## β-Si3N4(0001) functionalized with 6.0 NH2 and 6.0 NH per square nanometer, reaction N-Zr(NH2)2(NMe2)* + NH3 → N-Zr(NH2)3* + HNMe2 (co-reactant's ligand exchange; following N-H* + Zr(NMe2)4 → N-Zr(NMe2)3* + HNMe2 and then N-Zr(NMe2)3* + NH3 → N-Zr(NH2)(NMe2)2* + HNMe2 and then N-Zr(NH2)(NMe2)2* + NH3 → N-Zr(NH2)2(NMe2)* + HNMe2; the grafted Zr is bonded to one N, one NH and one NH2 of the surface), 1.50 nm² cell
r2SCAN+rVV10 results
ZPE contribution to Ea (from the adsorbed state): -0.14 eV
zero-point energy correction to the transition-state energy relative to the separated reactants: -0.03 eV
ZPE correction to the reaction energy from separated reactants to separated products: 0.08 eV